Calculated properties

[r²SCAN+rVV10] Ga2MgCl8 in C2/c, monoclinic: ΔE_hull = 0.0 meV per atom, atomization energy per atom = 3.29 eV atom⁻¹, ρ_calc = 2.67 g cm⁻³